Calculated properties

* reaction Ni(CH2CHCH2)(Cp)* → Ni(CH2CHCH2)* + (Cp)* on Ni/Si-terminated NiSi(010) (axes b < a < c): r2SCAN+rVV10//rev-vdW-DF2 (remark: this method puts whole depositions too far uphill) energy of reaction with all species adsorbed separately -1.99 eV
* decomposition of SiH<sub>3</sub>Cl* into SiH<sub>2</sub>Cl* and H* over Si-terminated C54 TiSi<sub>2</sub>(111) with CH<sub>3</sub> preadsorbed at 10.3 × 10¹⁴ cm⁻², in-plane cell area 1.36 nm²: RPBE//rev-vdW-DF2 (remark: the layer has a lower arrangement that the search missed; the surface itself rearranges; counts from the reactant's rearranged layer; the top may be too high, as its layer is in a higher form than the reactant's; may include a further rebuilding of the surface; the barrier may be too low, as DFT didn't follow the whole path) transition-state energy referenced to the vapour-phase reactant 3.17 eV
* the reaction Ta(N(CH3)2)5(NH3)* → Ta(HN(CH3)2)(N(CH3)2)4(NH2)* on N-terminated ε-TaN(10-11): rev-vdW-DF2 (remark: further bonds break past the saddle) N–H distance in the transition state, breaking bond 1.23 Å, length of the forming N-H bond in the transition state 1.38 Å, transition-state imaginary-mode wavenumber with immobile slab atoms, sign dropped 975 cm^-1, total net Bader charge of the adsorbed species in the TS geometry -0.27 e, change in forward activation energy on including zero-point energy -0.04 eV
* α-cristobalite SiO<sub>2</sub>(101) with a single-silanol surface concentration of 4.9 × 10¹⁴ cm⁻², reaction O-H* + [Cu(iPr-amd)]2 → O-Cu2(iPr-amd)* + HiPr-amd (first ligand exchange; iPr-amd = N,N'-diisopropylacetamidinato), in-plane supercell area of 1.63 nm²: transition-state theory on r2SCAN+rVV10 (remark: this method missed its lab check on barriers; the products lie above the transition state) log10 k for the surface reaction of the adsorbed reactant (k in s⁻¹, 100 °C) 7.3, log10 k for the surface reaction of the adsorbed reactant (k in s⁻¹, 200 °C) 8.3, log10 k for the surface reaction of the adsorbed reactant (k in s⁻¹, 300 °C) 9.0, log10 k for the surface reaction of the adsorbed reactant (k in s⁻¹, 400 °C) 9.5
* free-standing (001) slab of polar orthorhombic (Pca21) ZrO<sub>2</sub> with 6 cation layers, polarization along c, 1×2 surface cell, positive and negative polar surfaces bearing 2 OH⁻ and 2 H⁺ respectively, Ga-doped (2 on Zr sites, with 1 O vacancy, per 53 Å² cell), dopants in the surface cation layer on the negative side: PBEsol on r2SCAN+rVV10 geometries (remark: not checked against measurements) E<sub>sol</sub> per Ga (β-Ga<sub>2</sub>O<sub>3</sub> → monoclinic ZrO<sub>2</sub>) -0.046 eV per Ga
* reaction AlCpI* → Al(Cp)* + I* on Al-terminated NiAl(100): optB88-vdW//rev-vdW-DF2 (remark: this method puts whole depositions too far uphill; an adsorbate's ring lies on the surface, and has nearly left its metal) energy of reaction with all species adsorbed separately -0.24 eV
* GaAlAs2 (P-4m2) with Be on 12.5% of the Al sites (1.4×10²¹ cm⁻³), ordered alloy, periodic array of neutral dopants, at the undoped r2SCAN lattice, no spin-orbit coupling: LAK on r2SCAN geometries (remark: the same calculation in HSE06 missed its lab check) conductivity effective mass along c for the undoped host with rigid bands at the same hole concentration 0.527 m_0, Drude optical mass transverse to c for the rigid valence bands of the undoped host with the same number of holes 0.525 m_0
* pristine Mo(110), ordered monolayer of the phosphonic acid C11H26NO3P (R-PO(OH)2 → RPO3H* + ½ H2, R = 11-aminoundecyl), 4.77 × 10¹⁴ molecules/cm², 1 per cell: optB88-vdW on rev-vdW-DF2 geometries (remark: not checked against measurements) reaction energy per molecule relative to the uncoated surface and gas-phase molecules (negative = favorable) -4.30 eV
* amorphous ternary oxide containing gallium and zinc in a mole ratio of 1 to 2, Zn atom (bonded to 4 O; 3.91 Å from the defect) at interstitial H (charge +1; as a hydroxyl; nearest metals Ga at 2.4 Å, Zn at 2.4 Å, Zn at 2.5 Å, Zn at 2.9 Å and Zn at 3.0 Å): HSE06 on r2SCAN geometries (remark: such values missed their lab check; a learned potential made the glass; includes a lasting rearrangement of the glass) nuclear quadrupole coupling constant C_Q of ⁶⁷Zn 28.8 MHz
* reaction ScCp2Cl* → ScCpCl* + (Cp)* on Sc/Si-terminated ScSi(010) (axes c < a < b): harmonic transition-state theory on optB88-vdW//rev-vdW-DF2 (remark: the same calculation in rev-vdW-DF2 missed its lab check on barriers; DFT didn't follow the whole path) log10 of the rate constant of the forward reaction in s⁻¹ at 200 °C 10.3, log10 of the rate constant of the forward reaction in s⁻¹ at 300 °C 10.8, log10 of the rate constant of the forward reaction in s⁻¹ at 400 °C 11.2, log10(k<sub>rev</sub>/s⁻¹) at 300 °C, per site at unit coverages 9.6, log10 of the reactive sticking probability at 300 °C 0.0
* pristine Ru(0001), C atom (bonded to 3 H and C; one of 8 alike) of intact adsorbed Ti(OiPr)4, coverage = 0.63/nm2: r2SCAN on r2SCAN+rVV10 geometries initial-state Bader charge of C (no core hole) 0.05 e, Bader charge on C in the core-hole state, including the charge of the hole -1.12 e, extra electrons in the adsorbate's Bader volumes with the core hole relative to the ground state (overestimate of charge transfer) 0.48, range of initial-state C 1s core-level shifts among like atoms (max − min) 0.30 eV
* association complex formed by YCl<sub>3</sub> and SiH<sub>2</sub>Cl<sub>2</sub> in the gas phase before they exchange ligands to yield YHCl<sub>2</sub> and SiHCl<sub>3</sub>, spin multiplicity 1: ωB97X-D3(BJ) S − ΣS(free reactants) at 298 K, 1 bar -159.2 J/(mol K), length of the additional Y-Cl bond between the two reactants 2.90 Å, Y-Cl MBO (additional reactant–reactant bond) 0.24, total Hirshfeld charge of the reactant 1 fragment -0.38 e
* Cu (Fm-3m, #225), close-packed B-type step (triangular microfacet) on the (111) surface, no reconstruction, monolayer-high: LDA on rescaled PBEsol geometries (remark: not checked against measurements; fitted to a few narrow terraces) step interaction parameter A (E<sub>int</sub>/L = A/w² for step length L and terrace width w) 197 meV Å
* aminated monoclinic HfO2(001), with 3.8 bridging NH2 and 3.8 bridging OH per nm², band of the N-H stretch of NH bonded to three Hf (one mode per cell) at the reacting site after the step N-H* + HfCl4 → N-HfCl3* + HCl, 1.1 nm² cell: r2SCAN+rVV10 (remark: not checked against measurements; the product may have lower forms) IR intensity per cell with the field normal to the surface 0.1 km/mol
* the aqueous cleavage of the Zr-O bond of Zr(OSiH3)2(OH)-OSiH3 (a cluster model of a silicate of Zr) by F⁻, 3 further explicit waters, etchant at 1 mol/L, a path on which the metal first binds the new group: ωB97M-V/SMD//B3LYP-D4 (remark: this method missed its lab check; the metal has fewer neighbors than in many solids, so may react far more easily than its film; the metal may hold too few waters; ωB97M-V's barriers on metals are below measured ones; forms with a further bridge, which can be much lower, were left out) contribution of the gas-phase electronic energy to Δ‡G at T = 25 °C 52.2 kJ/mol, continuum solvation term of the activation Gibbs energy ΔG‡ at 25 °C 2.0 kJ/mol, zero-point component ΔE<sub>ZPE</sub> of the Gibbs activation energy at 25 °C -3.5 kJ/mol, thermal contribution to the activation enthalpy (excluding zero-point energy) at 25 °C -1.7 kJ/mol, ΔG‡ − ΔH‡ at 25 °C (entropic term, −TΔS‡) 4.5 kJ/mol
* 2H-MoSe<sub>2</sub> (P6<sub>3</sub>/mmc, #194), point defect C<sub>i</sub>: hybrid DFT (HSE06) (remark: a lower state may be missing; a charge may not be stable; this method missed its lab check) (1-/2-) thermodynamic transition level below the conduction band edge 0.37 eV